an O vacancy near the interface of Al2O3 on Al0.25Ga0.75N(0001), 1.7 Å into the amorphous Al2O3 from interface 2, the N face, (000-1), of Al0.25Ga0.75N against Al2O3, at a site bonded to 3 Al by TASK (remark: one site in one model; shallow levels aren't counted; the defect moves or rebonds away from this site; a lower structure may be missing) -> stable charge with the Fermi level at the VBM of Al0.25Ga0.75N 2 e, stable charge with the Fermi level at the CBM of Al0.25Ga0.75N 0.00 e